Relaxed structures from a DFT study of the reaction CoCp2 → Co(C5H5)* + C5H5* (dissociative adsorption) on bare TiN(100)

They can include metastable forms and reference structures, such as a clean host or a free molecule. Learned potentials proposed many of the starting structures, and made any amorphous part.

A slab (C10CoH10N52Ti52, net moment 1.6 μB), relaxed in r2SCAN+rVV10 with the first 52 atoms held:
125
Lattice="10.77 0 0 0 10.77 0 0 0 25" pbc="T T F"
N 0 0 6
Ti 2.071 0.414 6
N 4.142 0.828 6
Ti 6.213 1.243 6
N 8.285 1.657 6
Ti 10.356 2.071 6
N 1.657 2.485 6
Ti 3.728 2.9 6
N 5.799 3.314 6
Ti 7.87 3.728 6
N 9.941 4.142 6
Ti 1.243 4.557 6
N 3.314 4.971 6
Ti 5.385 5.385 6
N 7.456 5.799 6
Ti 9.527 6.213 6
N 0.828 6.628 6
Ti 2.9 7.042 6
N 4.971 7.456 6
Ti 7.042 7.87 6
N 9.113 8.285 6
Ti 0.414 8.699 6
N 2.485 9.113 6
Ti 4.557 9.527 6
N 6.628 9.941 6
Ti 8.699 10.356 6
Ti 0 0 8.112
N 2.071 0.414 8.112
Ti 4.142 0.828 8.112
N 6.213 1.243 8.112
Ti 8.285 1.657 8.112
N 10.356 2.071 8.112
Ti 1.657 2.485 8.112
N 3.728 2.9 8.112
Ti 5.799 3.314 8.112
N 7.87 3.728 8.112
Ti 9.941 4.142 8.112
N 1.243 4.557 8.112
Ti 3.314 4.971 8.112
N 5.385 5.385 8.112
Ti 7.456 5.799 8.112
N 9.527 6.213 8.112
Ti 0.828 6.628 8.112
N 2.9 7.042 8.112
Ti 4.971 7.456 8.112
N 7.042 7.87 8.112
Ti 9.113 8.285 8.112
N 0.414 8.699 8.112
Ti 2.485 9.113 8.112
N 4.557 9.527 8.112
Ti 6.628 9.941 8.112
N 8.699 10.356 8.112
N -0.001 0 10.243
Ti 2.069 0.412 10.228
N 4.142 0.828 10.242
Ti 6.215 1.244 10.227
N 8.285 1.658 10.243
Ti 10.354 2.079 10.233
N 1.655 2.486 10.244
Ti 3.725 2.9 10.226
N 5.8 3.315 10.242
Ti 7.878 3.734 10.235
N 9.941 4.144 10.249
Ti 1.233 4.558 10.235
N 3.312 4.971 10.242
Ti 5.389 5.386 10.228
N 7.457 5.799 10.246
Ti 9.528 6.208 10.212
N 0.829 6.627 10.245
Ti 2.899 7.041 10.228
N 4.972 7.455 10.243
Ti 7.045 7.867 10.234
N 9.114 8.284 10.245
Ti 0.413 8.694 10.233
N 2.485 9.112 10.243
Ti 4.558 9.526 10.228
N 6.629 9.941 10.242
Ti 8.7 10.355 10.227
Ti 4.142 0.828 12.237
Ti 8.286 1.658 12.237
Ti 1.653 2.486 12.239
Ti 5.799 3.316 12.236
Ti 3.313 4.972 12.236
Ti 4.974 7.453 12.239
Ti 2.485 9.109 12.238
Ti 6.631 9.941 12.237
Ti 10.767 10.767 12.239
Ti 9.938 4.159 12.285
Ti 7.465 5.801 12.26
N 9.529 6.221 12.284
Ti 0.821 6.627 12.256
Ti 9.115 8.274 12.253
N 2.072 0.414 12.392
N 6.212 1.242 12.392
N 10.356 2.069 12.4
N 3.728 2.898 12.392
N 7.863 3.72 12.373
N 1.251 4.553 12.378
N 5.384 5.383 12.398
N 2.901 7.041 12.397
N 7.038 7.873 12.386
N 0.417 8.703 12.387
N 4.557 9.528 12.392
N 8.698 10.357 12.395
H 9.787 3.72 14.977
C 9.675 4.798 14.961
H 7.45 5.067 15.061
C 8.437 5.513 15.059
C 10.727 5.752 15.125
H 1.012 5.524 15.163
C 8.729 6.906 15.191
C 10.144 7.054 15.234
H 8 7.698 15.28
H 10.685 7.981 15.353
Co 9.509 5.848 16.836
H 9.697 3.405 18.344
H 7.381 4.776 18.409
C 9.593 4.473 18.456
H 0.937 5.184 18.542
C 8.371 5.2 18.482
C 10.652 5.414 18.552
C 8.676 6.587 18.651
C 10.083 6.72 18.688
H 7.957 7.389 18.713
H 10.634 7.642 18.787

A slab (C10CoH10N52Ti52, net moment 1.6 μB), relaxed in r2SCAN+rVV10 with the first 52 atoms held:
125
Lattice="10.77 0 0 0 10.77 0 0 0 25" pbc="T T F"
N 0 0 6
Ti 2.071 0.414 6
N 4.142 0.828 6
Ti 6.213 1.243 6
N 8.285 1.657 6
Ti 10.356 2.071 6
N 1.657 2.485 6
Ti 3.728 2.9 6
N 5.799 3.314 6
Ti 7.87 3.728 6
N 9.941 4.142 6
Ti 1.243 4.557 6
N 3.314 4.971 6
Ti 5.385 5.385 6
N 7.456 5.799 6
Ti 9.527 6.213 6
N 0.828 6.628 6
Ti 2.9 7.042 6
N 4.971 7.456 6
Ti 7.042 7.87 6
N 9.113 8.285 6
Ti 0.414 8.699 6
N 2.485 9.113 6
Ti 4.557 9.527 6
N 6.628 9.941 6
Ti 8.699 10.356 6
Ti 0 0 8.112
N 2.071 0.414 8.112
Ti 4.142 0.828 8.112
N 6.213 1.243 8.112
Ti 8.285 1.657 8.112
N 10.356 2.071 8.112
Ti 1.657 2.485 8.112
N 3.728 2.9 8.112
Ti 5.799 3.314 8.112
N 7.87 3.728 8.112
Ti 9.941 4.142 8.112
N 1.243 4.557 8.112
Ti 3.314 4.971 8.112
N 5.385 5.385 8.112
Ti 7.456 5.799 8.112
N 9.527 6.213 8.112
Ti 0.828 6.628 8.112
N 2.9 7.042 8.112
Ti 4.971 7.456 8.112
N 7.042 7.87 8.112
Ti 9.113 8.285 8.112
N 0.414 8.699 8.112
Ti 2.485 9.113 8.112
N 4.557 9.527 8.112
Ti 6.628 9.941 8.112
N 8.699 10.356 8.112
N -0.001 0 10.243
Ti 2.069 0.412 10.227
N 4.142 0.828 10.242
Ti 6.215 1.244 10.227
N 8.285 1.658 10.243
Ti 10.354 2.079 10.233
N 1.655 2.486 10.244
Ti 3.725 2.9 10.226
N 5.8 3.315 10.242
Ti 7.878 3.733 10.235
N 9.941 4.144 10.25
Ti 1.234 4.558 10.235
N 3.312 4.97 10.242
Ti 5.388 5.386 10.227
N 7.457 5.799 10.245
Ti 9.528 6.209 10.212
N 0.829 6.627 10.246
Ti 2.898 7.041 10.229
N 4.972 7.455 10.243
Ti 7.046 7.868 10.234
N 9.113 8.284 10.245
Ti 0.413 8.694 10.233
N 2.485 9.112 10.243
Ti 4.558 9.526 10.228
N 6.629 9.941 10.243
Ti 8.7 10.355 10.227
Ti 4.142 0.828 12.237
Ti 8.287 1.66 12.239
Ti 1.653 2.486 12.239
Ti 5.799 3.316 12.236
Ti 3.313 4.972 12.236
Ti 4.973 7.453 12.239
Ti 2.485 9.109 12.239
Ti 6.632 9.941 12.238
Ti 10.768 10.767 12.239
Ti 9.938 4.16 12.287
Ti 7.463 5.801 12.257
N 9.527 6.221 12.283
Ti 0.821 6.627 12.258
Ti 9.115 8.273 12.252
N 2.072 0.413 12.392
N 6.213 1.242 12.392
N 10.356 2.069 12.4
N 3.728 2.898 12.392
N 7.863 3.721 12.376
N 1.252 4.552 12.375
N 5.384 5.383 12.397
N 2.902 7.041 12.398
N 7.038 7.873 12.387
N 0.417 8.703 12.386
N 4.557 9.527 12.393
N 8.698 10.357 12.395
H 9.92 3.743 14.985
C 9.764 4.815 14.957
H 7.535 4.999 15.104
C 8.503 5.482 15.083
H 1.077 5.626 15.113
C 0.012 5.812 15.091
C 8.742 6.887 15.197
C 10.151 7.091 15.203
H 7.985 7.65 15.296
H 10.658 8.039 15.302
Co 9.604 5.88 16.831
H 9.82 3.454 18.36
C 9.729 4.524 18.462
H 7.518 4.846 18.486
H 1.081 5.218 18.467
C 8.514 5.261 18.52
C 0.029 5.456 18.511
C 8.836 6.647 18.663
C 10.244 6.768 18.652
H 8.127 7.457 18.739
H 0.035 7.687 18.721

A slab (C10CoH10N52Ti52, net moment 2.1 μB), relaxed in r2SCAN+rVV10 with the first 52 atoms held:
125
Lattice="10.77 0 0 0 10.77 0 0 0 25" pbc="T T F"
N 0 0 6
Ti 2.071 0.414 6
N 4.142 0.828 6
Ti 6.213 1.243 6
N 8.285 1.657 6
Ti 10.356 2.071 6
N 1.657 2.485 6
Ti 3.728 2.9 6
N 5.799 3.314 6
Ti 7.87 3.728 6
N 9.941 4.142 6
Ti 1.243 4.557 6
N 3.314 4.971 6
Ti 5.385 5.385 6
N 7.456 5.799 6
Ti 9.527 6.213 6
N 0.828 6.628 6
Ti 2.9 7.042 6
N 4.971 7.456 6
Ti 7.042 7.87 6
N 9.113 8.285 6
Ti 0.414 8.699 6
N 2.485 9.113 6
Ti 4.557 9.527 6
N 6.628 9.941 6
Ti 8.699 10.356 6
Ti 0 0 8.112
N 2.071 0.414 8.112
Ti 4.142 0.828 8.112
N 6.213 1.243 8.112
Ti 8.285 1.657 8.112
N 10.356 2.071 8.112
Ti 1.657 2.485 8.112
N 3.728 2.9 8.112
Ti 5.799 3.314 8.112
N 7.87 3.728 8.112
Ti 9.941 4.142 8.112
N 1.243 4.557 8.112
Ti 3.314 4.971 8.112
N 5.385 5.385 8.112
Ti 7.456 5.799 8.112
N 9.527 6.213 8.112
Ti 0.828 6.628 8.112
N 2.9 7.042 8.112
Ti 4.971 7.456 8.112
N 7.042 7.87 8.112
Ti 9.113 8.285 8.112
N 0.414 8.699 8.112
Ti 2.485 9.113 8.112
N 4.557 9.527 8.112
Ti 6.628 9.941 8.112
N 8.699 10.356 8.112
N -0.001 -0.001 10.237
Ti 2.07 0.415 10.224
N 4.142 0.83 10.238
Ti 6.211 1.257 10.231
N 8.284 1.657 10.238
Ti 10.353 2.072 10.221
N 1.659 2.489 10.239
Ti 3.74 2.916 10.23
N 5.799 3.319 10.24
Ti 7.856 3.732 10.236
N 9.94 4.143 10.24
Ti 1.248 4.56 10.224
Ti 5.384 5.388 10.242
Ti 9.523 6.212 10.225
N 0.832 6.628 10.242
Ti 2.923 7.038 10.245
Ti 7.022 7.855 10.239
N 9.109 8.282 10.241
Ti 0.417 8.696 10.221
N 2.487 9.111 10.238
Ti 4.559 9.514 10.212
N 6.628 9.941 10.239
Ti 8.7 10.352 10.222
N 3.317 4.973 10.263
N 7.453 5.797 10.262
N 4.972 7.45 10.256
Ti 0 -0.001 12.233
Ti 4.133 0.836 12.224
Ti 8.294 1.655 12.23
Ti 1.653 2.481 12.232
Ti 9.949 4.14 12.234
Ti 0.824 6.631 12.238
Ti 9.113 8.288 12.235
Ti 2.476 9.116 12.231
Ti 6.634 9.946 12.231
Ti 5.805 3.298 12.291
Ti 3.288 4.964 12.29
Ti 7.485 5.801 12.284
N 4.549 9.555 12.313
N 2.069 0.415 12.387
N 6.216 1.231 12.374
N 10.357 2.068 12.387
N 3.716 2.886 12.358
N 7.887 3.719 12.367
N 1.241 4.554 12.4
N 5.387 5.381 12.368
N 9.53 6.213 12.4
N 2.881 7.051 12.377
Ti 4.973 7.443 12.361
N 7.056 7.883 12.366
N 0.413 8.701 12.386
N 8.702 10.355 12.384
H 4.763 8.476 14.034
H 6.001 2.415 14.346
Co 5.322 5.619 14.373
C 5.773 3.356 14.841
C 4.99 7.699 14.794
H 3.56 3.225 15.123
H 7.142 8.288 15.172
H 7.808 4.161 15.29
C 4.492 3.718 15.354
C 6.74 4.214 15.443
H 2.855 7.467 15.494
C 6.149 8.142 15.579
C 3.88 7.701 15.753
C 4.683 4.745 16.305
C 6.066 5.048 16.365
H 3.91 5.232 16.876
C 5.762 8.321 16.881
H 6.515 5.808 16.982
C 4.359 8.045 16.989
H 6.404 8.61 17.702
H 3.782 8.099 17.904

A slab (C10CoH10N52Ti52, net moment 1.6 μB), relaxed in r2SCAN+rVV10 with the first 52 atoms held:
125
Lattice="10.77 0 0 0 10.77 0 0 0 25" pbc="T T F"
N 0 0 6
Ti 2.071 0.414 6
N 4.142 0.828 6
Ti 6.214 1.243 6
N 8.285 1.657 6
Ti 10.356 2.071 6
N 1.657 2.485 6
Ti 3.728 2.9 6
N 5.799 3.314 6
Ti 7.87 3.728 6
N 9.942 4.142 6
Ti 1.243 4.557 6
N 3.314 4.971 6
Ti 5.385 5.385 6
N 7.456 5.799 6
Ti 9.527 6.214 6
N 0.828 6.628 6
Ti 2.9 7.042 6
N 4.971 7.456 6
Ti 7.042 7.87 6
N 9.113 8.285 6
Ti 0.414 8.699 6
N 2.485 9.113 6
Ti 4.557 9.527 6
N 6.628 9.942 6
Ti 8.699 10.356 6
Ti 0 0 8.112
N 2.071 0.414 8.112
Ti 4.142 0.828 8.112
N 6.214 1.243 8.112
Ti 8.285 1.657 8.112
N 10.356 2.071 8.112
Ti 1.657 2.485 8.112
N 3.728 2.9 8.112
Ti 5.799 3.314 8.112
N 7.87 3.728 8.112
Ti 9.942 4.142 8.112
N 1.243 4.557 8.112
Ti 3.314 4.971 8.112
N 5.385 5.385 8.112
Ti 7.456 5.799 8.112
N 9.527 6.214 8.112
Ti 0.828 6.628 8.112
N 2.9 7.042 8.112
Ti 4.971 7.456 8.112
N 7.042 7.87 8.112
Ti 9.113 8.285 8.112
N 0.414 8.699 8.112
Ti 2.485 9.113 8.112
N 4.557 9.527 8.112
Ti 6.628 9.942 8.112
N 8.699 10.356 8.112
N 0 0.001 10.245
Ti 2.068 0.417 10.233
N 4.141 0.829 10.242
Ti 6.215 1.244 10.229
N 8.284 1.658 10.245
Ti 10.355 2.077 10.213
N 1.657 2.486 10.245
Ti 3.725 2.899 10.227
N 5.801 3.314 10.242
Ti 7.88 3.727 10.234
N 9.942 4.141 10.25
Ti 1.234 4.552 10.235
N 3.313 4.97 10.242
Ti 5.388 5.385 10.226
N 7.458 5.799 10.243
Ti 9.529 6.205 10.233
N 0.828 6.626 10.243
Ti 2.898 7.041 10.227
N 4.971 7.456 10.241
Ti 7.044 7.873 10.227
N 9.114 8.284 10.243
Ti 0.413 8.699 10.227
N 2.484 9.113 10.242
Ti 4.555 9.529 10.228
N 6.628 9.943 10.243
Ti 8.7 10.361 10.233
Ti 10.768 0.01 12.249
Ti 4.14 0.831 12.239
Ti 5.799 3.313 12.235
Ti 3.315 4.969 12.235
Ti 7.459 5.799 12.238
Ti 0.826 6.625 12.239
Ti 4.971 7.457 12.237
Ti 9.115 8.288 12.238
Ti 2.482 9.114 12.238
Ti 6.628 9.945 12.239
Ti 8.291 1.657 12.256
N 10.358 2.064 12.288
Ti 1.651 2.483 12.255
Ti 9.945 4.125 12.289
N 2.074 0.412 12.388
N 6.212 1.244 12.398
N 3.729 2.901 12.397
N 7.86 3.732 12.374
N 1.25 4.564 12.375
N 5.385 5.387 12.392
N 9.526 6.216 12.399
N 2.9 7.042 12.392
N 7.041 7.871 12.392
N 0.415 8.698 12.395
N 4.556 9.527 12.392
N 8.697 10.352 12.389
C 10.017 3.508 14.949
H 9.76 4.56 14.972
C 9.097 2.42 15.086
H 8.019 2.505 15.094
C 0.562 2.966 15.111
H 1.479 3.538 15.133
C 9.844 1.208 15.223
C 0.457 1.546 15.235
H 9.426 0.217 15.324
H 1.281 0.857 15.348
Co 10.248 2.479 16.842
H 9.623 4.861 18.324
H 7.908 2.79 18.45
C 9.888 3.822 18.446
C 8.984 2.727 18.505
C 0.435 3.295 18.526
H 1.35 3.867 18.491
C 9.743 1.527 18.679
C 0.342 1.877 18.692
H 9.339 0.53 18.763
H 1.173 1.196 18.788

A slab (C10CoH10N52Ti52), relaxed in r2SCAN+rVV10 with the first 52 atoms held:
125
Lattice="10.77 0 0 0 10.77 0 0 0 25" pbc="T T F"
N 0 0 6
Ti 2.071 0.414 6
N 4.142 0.828 6
Ti 6.213 1.243 6
N 8.285 1.657 6
Ti 10.356 2.071 6
N 1.657 2.485 6
Ti 3.728 2.9 6
N 5.799 3.314 6
Ti 7.87 3.728 6
N 9.941 4.142 6
Ti 1.243 4.557 6
N 3.314 4.971 6
Ti 5.385 5.385 6
N 7.456 5.799 6
Ti 9.527 6.213 6
N 0.828 6.628 6
Ti 2.9 7.042 6
N 4.971 7.456 6
Ti 7.042 7.87 6
N 9.113 8.285 6
Ti 0.414 8.699 6
N 2.485 9.113 6
Ti 4.557 9.527 6
N 6.628 9.941 6
Ti 8.699 10.356 6
Ti 0 0 8.112
N 2.071 0.414 8.112
Ti 4.142 0.828 8.112
N 6.213 1.243 8.112
Ti 8.285 1.657 8.112
N 10.356 2.071 8.112
Ti 1.657 2.485 8.112
N 3.728 2.9 8.112
Ti 5.799 3.314 8.112
N 7.87 3.728 8.112
Ti 9.941 4.142 8.112
N 1.243 4.557 8.112
Ti 3.314 4.971 8.112
N 5.385 5.385 8.112
Ti 7.456 5.799 8.112
N 9.527 6.213 8.112
Ti 0.828 6.628 8.112
N 2.9 7.042 8.112
Ti 4.971 7.456 8.112
N 7.042 7.87 8.112
Ti 9.113 8.285 8.112
N 0.414 8.699 8.112
Ti 2.485 9.113 8.112
N 4.557 9.527 8.112
Ti 6.628 9.941 8.112
N 8.699 10.356 8.112
Ti 2.063 0.411 10.228
N 4.143 0.829 10.243
Ti 6.225 1.232 10.225
Ti 10.35 2.057 10.236
N 1.656 2.483 10.244
Ti 3.735 2.903 10.23
Ti 7.868 3.727 10.229
N 9.939 4.14 10.242
Ti 1.237 4.552 10.214
Ti 9.528 6.224 10.217
N 0.827 6.63 10.243
Ti 2.902 7.04 10.231
Ti 7.046 7.876 10.237
Ti 0.402 8.708 10.236
N 2.484 9.114 10.243
Ti 4.563 9.534 10.217
Ti 8.701 10.351 10.191
N -0.001 -0.001 10.25
N 8.285 1.656 10.251
N 5.803 3.309 10.265
N 3.309 4.969 10.264
Ti 5.388 5.388 10.258
N 7.461 5.802 10.268
N 4.971 7.463 10.267
N 9.112 8.286 10.253
N 6.63 9.94 10.253
Ti 4.144 0.823 12.235
Ti 1.655 2.472 12.237
Ti 9.939 4.133 12.234
N 5.384 5.385 12.212
Ti 0.82 6.634 12.235
Ti 2.477 9.118 12.235
N 8.702 10.366 12.21
Ti 8.293 1.633 12.284
Ti 5.813 3.285 12.303
Ti 3.281 4.965 12.303
Ti 7.486 5.813 12.312
Ti 4.968 7.49 12.308
N 7.045 7.875 12.341
Ti 9.11 8.316 12.307
Ti 6.658 9.946 12.298
Ti 10.746 10.765 12.291
N 2.071 0.413 12.397
N 6.201 1.255 12.371
N 10.362 2.08 12.371
N 3.718 2.884 12.368
N 7.889 3.715 12.37
N 1.248 4.557 12.394
N 9.523 6.214 12.401
N 2.885 7.051 12.37
N 0.426 8.691 12.368
N 4.557 9.522 12.401
Co 5.392 5.38 13.977
C 8.84 9.118 14.807
C 7.581 9.78 14.841
H 8.994 8.048 14.921
H 6.617 9.292 14.944
C 9.85 10.109 14.902
C 7.825 0.398 14.957
C 9.221 0.599 14.991
H 0.14 9.916 15.022
H 7.069 1.163 15.077
H 9.723 1.547 15.132
H 2.984 5.042 15.499
C 4.054 5.184 15.535
H 4.84 3.088 15.586
C 5.039 4.15 15.596
C 4.733 6.441 15.613
H 4.264 7.414 15.632
C 6.321 4.765 15.711
C 6.133 6.18 15.723
H 7.266 4.249 15.783
H 6.909 6.924 15.82

A slab (C10CoH10N52Ti52), relaxed in r2SCAN+rVV10 with the first 52 atoms held:
125
Lattice="10.77 0 0 0 10.77 0 0 0 25" pbc="T T F"
N 0 0 6
Ti 2.071 0.414 6
N 4.142 0.828 6
Ti 6.213 1.243 6
N 8.285 1.657 6
Ti 10.356 2.071 6
N 1.657 2.485 6
Ti 3.728 2.9 6
N 5.799 3.314 6
Ti 7.87 3.728 6
N 9.941 4.142 6
Ti 1.243 4.557 6
N 3.314 4.971 6
Ti 5.385 5.385 6
N 7.456 5.799 6
Ti 9.527 6.213 6
N 0.828 6.628 6
Ti 2.9 7.042 6
N 4.971 7.456 6
Ti 7.042 7.87 6
N 9.113 8.285 6
Ti 0.414 8.699 6
N 2.485 9.113 6
Ti 4.557 9.527 6
N 6.628 9.941 6
Ti 8.699 10.356 6
Ti 0 0 8.112
N 2.071 0.414 8.112
Ti 4.142 0.828 8.112
N 6.213 1.243 8.112
Ti 8.285 1.657 8.112
N 10.356 2.071 8.112
Ti 1.657 2.485 8.112
N 3.728 2.9 8.112
Ti 5.799 3.314 8.112
N 7.87 3.728 8.112
Ti 9.941 4.142 8.112
N 1.243 4.557 8.112
Ti 3.314 4.971 8.112
N 5.385 5.385 8.112
Ti 7.456 5.799 8.112
N 9.527 6.213 8.112
Ti 0.828 6.628 8.112
N 2.9 7.042 8.112
Ti 4.971 7.456 8.112
N 7.042 7.87 8.112
Ti 9.113 8.285 8.112
N 0.414 8.699 8.112
Ti 2.485 9.113 8.112
N 4.557 9.527 8.112
Ti 6.628 9.941 8.112
N 8.699 10.356 8.112
N 0 0 10.249
Ti 2.065 0.412 10.226
N 4.143 0.829 10.242
Ti 6.226 1.231 10.225
Ti 10.349 2.059 10.236
N 1.656 2.483 10.243
Ti 3.735 2.903 10.231
Ti 7.867 3.726 10.231
N 9.938 4.14 10.243
Ti 1.236 4.553 10.214
Ti 9.527 6.223 10.217
N 0.827 6.63 10.243
Ti 2.902 7.04 10.23
Ti 7.044 7.878 10.237
Ti 0.403 8.707 10.235
N 2.485 9.114 10.243
Ti 4.565 9.534 10.217
Ti 8.7 10.353 10.191
N 8.285 1.656 10.252
N 5.803 3.308 10.264
N 3.309 4.969 10.264
Ti 5.387 5.389 10.258
N 7.46 5.802 10.268
N 4.971 7.462 10.268
N 9.112 8.285 10.253
N 6.631 9.941 10.253
Ti 4.143 0.823 12.235
Ti 1.654 2.473 12.235
Ti 9.938 4.134 12.235
N 5.384 5.384 12.211
Ti 0.819 6.634 12.235
Ti 2.477 9.119 12.235
N 8.709 10.362 12.21
Ti 8.294 1.632 12.29
Ti 5.813 3.283 12.302
Ti 3.28 4.966 12.303
Ti 7.485 5.814 12.311
Ti 4.97 7.489 12.312
N 7.045 7.876 12.34
Ti 9.111 8.315 12.301
Ti 6.66 9.947 12.305
Ti 10.749 10.766 12.285
N 2.071 0.414 12.397
N 6.2 1.254 12.37
N 10.362 2.081 12.371
N 3.718 2.885 12.369
N 7.886 3.716 12.373
N 1.247 4.557 12.394
N 9.522 6.214 12.402
N 2.883 7.052 12.367
N 0.426 8.692 12.368
N 4.557 9.522 12.4
Co 5.379 5.389 13.976
C 8.616 9.113 14.834
C 7.495 9.988 14.804
C 7.984 0.545 14.907
H 8.569 8.032 14.933
H 6.458 9.684 14.921
C 9.391 0.49 14.995
H 7.375 1.434 15.023
C 9.781 9.904 14.953
H 10.049 1.335 15.138
H 0.018 9.527 15.078
H 3.074 4.515 15.441
H 5.272 2.953 15.48
C 5.263 4.033 15.522
C 4.096 4.861 15.501
C 6.4 4.881 15.689
C 4.518 6.217 15.655
H 3.87 7.079 15.695
H 7.427 4.554 15.759
C 5.94 6.229 15.772
H 6.555 7.105 15.912

A slab (C10CoH10N52Ti52, net moment 0.1 μB), relaxed in r2SCAN+rVV10 with the first 52 atoms held:
125
Lattice="10.77 0 0 0 10.77 0 0 0 25" pbc="T T F"
N 0 0 6
Ti 2.071 0.414 6
N 4.142 0.828 6
Ti 6.213 1.243 6
N 8.285 1.657 6
Ti 10.356 2.071 6
N 1.657 2.485 6
Ti 3.728 2.9 6
N 5.799 3.314 6
Ti 7.87 3.728 6
N 9.941 4.142 6
Ti 1.243 4.557 6
N 3.314 4.971 6
Ti 5.385 5.385 6
N 7.456 5.799 6
Ti 9.527 6.213 6
N 0.828 6.628 6
Ti 2.9 7.042 6
N 4.971 7.456 6
Ti 7.042 7.87 6
N 9.113 8.285 6
Ti 0.414 8.699 6
N 2.485 9.113 6
Ti 4.557 9.527 6
N 6.628 9.941 6
Ti 8.699 10.356 6
Ti 0 0 8.112
N 2.071 0.414 8.112
Ti 4.142 0.828 8.112
N 6.213 1.243 8.112
Ti 8.285 1.657 8.112
N 10.356 2.071 8.112
Ti 1.657 2.485 8.112
N 3.728 2.9 8.112
Ti 5.799 3.314 8.112
N 7.87 3.728 8.112
Ti 9.941 4.142 8.112
N 1.243 4.557 8.112
Ti 3.314 4.971 8.112
N 5.385 5.385 8.112
Ti 7.456 5.799 8.112
N 9.527 6.213 8.112
Ti 0.828 6.628 8.112
N 2.9 7.042 8.112
Ti 4.971 7.456 8.112
N 7.042 7.87 8.112
Ti 9.113 8.285 8.112
N 0.414 8.699 8.112
Ti 2.485 9.113 8.112
N 4.557 9.527 8.112
Ti 6.628 9.941 8.112
N 8.699 10.356 8.112
Ti 2.06 0.411 10.228
N 4.142 0.83 10.242
Ti 6.229 1.235 10.226
Ti 10.346 2.056 10.235
N 1.655 2.483 10.243
Ti 3.736 2.904 10.228
Ti 7.869 3.724 10.233
N 9.939 4.139 10.243
Ti 1.237 4.552 10.213
Ti 9.528 6.221 10.216
N 0.828 6.631 10.241
Ti 2.904 7.04 10.23
Ti 7.043 7.875 10.241
Ti 0.405 8.711 10.236
N 2.484 9.114 10.244
Ti 4.56 9.534 10.216
Ti 8.703 10.356 10.19
N 10.769 0 10.251
N 8.285 1.656 10.253
N 5.804 3.309 10.266
N 3.31 4.97 10.264
Ti 5.387 5.387 10.26
N 7.461 5.801 10.267
N 4.971 7.463 10.267
N 9.113 8.285 10.252
N 6.629 9.941 10.252
Ti 4.143 0.824 12.232
Ti 1.654 2.474 12.234
Ti 9.939 4.134 12.234
N 5.384 5.385 12.216
Ti 0.82 6.633 12.232
Ti 2.475 9.121 12.237
N 8.698 10.348 12.208
Ti 8.295 1.628 12.306
Ti 5.814 3.284 12.306
Ti 3.284 4.966 12.305
Ti 7.491 5.815 12.308
Ti 4.968 7.493 12.31
Ti 9.112 8.311 12.287
Ti 6.655 9.947 12.288
Ti 10.743 10.766 12.303
N 2.069 0.416 12.397
N 6.201 1.256 12.371
N 10.364 2.084 12.364
N 3.717 2.883 12.365
N 7.888 3.716 12.374
N 1.248 4.557 12.394
N 9.524 6.213 12.402
N 2.883 7.052 12.367
N 7.044 7.875 12.352
N 0.427 8.693 12.367
N 4.556 9.525 12.401
Co 5.381 5.38 13.981
C 9.831 0.072 14.834
C 8.621 0.819 14.817
H 8.549 1.896 14.94
C 9.492 9.472 14.93
C 7.546 10.671 14.904
H 6.501 0.165 15.017
H 0.055 0.49 14.96
C 8.085 9.368 14.97
H 7.521 8.453 15.083
H 10.194 8.657 15.051
C 6.098 4.396 15.647
C 6.549 5.752 15.645
C 5.397 6.598 15.649
H 4.033 3.534 15.659
H 6.728 3.519 15.672
C 4.672 4.405 15.651
C 4.238 5.764 15.651
H 3.214 6.107 15.669
H 7.578 6.077 15.688
H 5.4 7.678 15.694
